DFT results

| Compound | Symmetry | System | Functional | Change in cell volume [%] |
|---|---|---|---|---|
| ordered Ga0.5Al2.5N2P | P3m1, trigonal | at 1.5 GPa | DFT-r2SCAN | -1.006 |